First-principles data

GGA-PBE gives trigonal CdHgSTe (No. 156) (remark: doubtful: it includes the strain energy of another functional's geometry) a formation energy of -0.30 eV/atom.
PET-MAD-S 1.6 (machine-learned potential) gives cubic Cs$_{2}$CuScI$_{6}$ (No. 225) a formation energy of -1.44 eV/atom.
GGA-PBEsol gives rhombohedral HfTa$_{2}$MoC$_{4}$ (No. 160) a formation energy of -0.60 eV/atom.
rSCAN predicts that orthorhombic GePb$_{3}$C$_{3}$Sn (No. 25) has a formation energy of 1.08 eV/atom.
GGA-PBEsol predicts that monoclinic Nb$_{2}$MoVS$_{8}$ (No. 6) has a formation energy of -0.84 eV/atom.
GGA-PBE gives half-Heusler ZrCoSb a formation energy of -0.77 eV/atom.
MACE-MPA-0 (machine-learned potential) gives orthorhombic Hf$_{2}$ZrTiO$_{8}$ (No. 65) a formation energy of -3.50 eV/atom.
SevenNet-0 (machine-learned potential) predicts that tetragonal Sr$_{2}$ZrRuO$_{6}$ (No. 127) has a formation energy of -2.53 eV/atom.
GGA-PBEsol predicts that orthorhombic Sr$_{2}$ScTaO$_{6}$ (No. 38) has a formation energy of -3.24 eV/atom.
MS2 predicts that trigonal InGa$_{3}$Se$_{3}$S (No. 156) (remark: doubtful: it includes the strain energy of another functional's geometry) has a formation energy of -0.57 eV/atom.
PET-MAD-S 1.6 (machine-learned potential) predicts that tetragonal Ca$_{3}$Hf$_{3}$Cd$_{2}$C$_{2}$ (No. 115) has a formation energy of -0.15 eV/atom.
PW91 predicts that trigonal ReTiS$_{2}$Se$_{2}$ (No. 156) (remark: doubtful: it includes the strain energy of another functional's geometry) has a formation energy of -0.69 eV/atom.
MACE-MPA-0 (machine-learned potential) gives Na2TaNbO6 (Pmm2) a formation energy of -2.68 eV/atom.
LAK predicts that tetragonal ThSb$_{2}$ (No. 129) (remark: doubtful: it includes the strain energy of another functional's geometry) has a formation energy of -0.82 eV/atom.
revPBE predicts that Zr6PtGa2 (P-62m) (remark: doubtful: it includes the strain energy of another functional's geometry) has a formation energy of -0.55 eV/atom.
GGA-PBE predicts that BaSrZr2O6 (Amm2) (remark: doubtful: it includes the strain energy of another functional's geometry) has a formation energy of -3.26 eV/atom.